First-principles data

In4As3Sb (space group Amm2) by PBEsol → energy of formation -0.14 eV/atom
Nb3FeRh2 (space group P4/mmm) by PBEsol+DMFT → calculated band gap 0.00 eV